Q: What does r2SCAN give for substitutional germanium on the indium site (GeIn) in InZnAuBa [R3m] (1/8 substitution)?
A: The unit cell dimension a is 4.572 Å, the lattice constant c is 18.23 Å, the average nearest-neighbor distance at the 6-coordinate dopant site is 2.857 Å and the relative change in volume per atom is -1.213 %.

Q: What does HSE06 give for KRb2As [Cmcm]?
A: The unit cell dimension a is 5.905 Å, the lattice constant c is 10.89 Å, the crystal density is 2.877 g/cm^3, the mean nearest-neighbour distance is 3.513 Å and the average nearest-neighbor distance around As (CN = 11) is 3.698 Å.

Q: What does r2SCAN give for VSbO5 [C2/c]?
A: The unit cell dimension a is 7.099 Å, the lattice constant b is 8.630 Å and the lattice constant c is 7.206 Å.

Task: estimate the r2SCAN result for Cu3Ag2Zn [Cmmm].
Answer: unit cell dimension a 3.933 Å, lattice constant b 11.79 Å, lattice constant c 7.157 Å, crystal density 9.438 g/cm^3, mean nearest-neighbour distance 2.604 Å and average nearest-neighbor distance around Zn (CN = 12) 2.654 Å

Task: estimate the r2SCAN result for Zn2Mg3 [C2/m].
Answer: unit cell dimension a 8.949 Å, lattice constant b 5.518 Å and lattice constant c 4.444 Å

Task: estimate the r2SCAN result for PbZnYb [P6_3mc].
Answer: unit cell dimension a 4.710 Å, lattice constant c 7.517 Å, crystal density 10.25 g/cm^3, mean nearest-neighbour distance 2.889 Å and shortest interatomic distance 2.806 Å

Task: estimate the r2SCAN result for substitutional yttrium on the strontium site (YSr) in TaSrNO2 [I4cm] (1/8 substitution).
Answer: unit cell dimension a 5.579 Å, lattice constant c 8.322 Å, average nearest-neighbor distance at the 8-coordinate dopant site 2.565 Å and relative change in volume per atom -1.677 %

Task: estimate the r²SCAN+D3(BJ) result for In3Se2S [P3m1].
Answer: unit cell dimension a 3.975 Å and lattice constant c 24.93 Å

Task: estimate the r2SCAN result for substitutional germanium on the arsenic site (GeAs) in Ga2AsSb [I-42d] (1/8 substitution).
Answer: unit cell dimension a 5.893 Å, lattice constant c 11.83 Å, average nearest-neighbor distance at the 4-coordinate dopant site 2.444 Å and relative change in volume per atom 0.019 %

Task: estimate the r2SCAN result for CuRhMg2Ba4 [P-6m2].
Answer: unit cell dimension a 4.659 Å and lattice constant c 17.54 Å

Task: estimate the r2SCAN result for Hf substituting for Ag in Ag2O3 [Fdd2] (1 in 12).
Answer: unit cell dimension a 10.56 Å, lattice constant b 13.00 Å, lattice constant c 3.675 Å, average nearest-neighbor distance at the 4-coordinate dopant site 2.076 Å and relative change in volume per atom 0.770 %

Task: estimate the r2SCAN result for Al4Pt7Sn [Cm] (near pair).
Answer: unit cell dimension a 10.97 Å, lattice constant b 7.834 Å, lattice constant c 10.29 Å and shortest Sn–Sn distance 2.983 Å